Calculated properties

Calculations on ordered Mg$_{0.75}$Zn$_{0.25}$Se in Pmn2$_{1}$, No. 31 with DFT (r2SCAN) yield a donor level depth E$_{C}$ − E$_{D}$ (hydrogenic model) of 56.6 meV, a donor Bohr radius of 17.3 angstrom and a static relative permittivity ε$_{r}$ screening a point charge of 7.4.
With DFT (r2SCAN), we obtain for V15MoC8 in Cm a mean atomic volume of 10.9 Å^3/atom.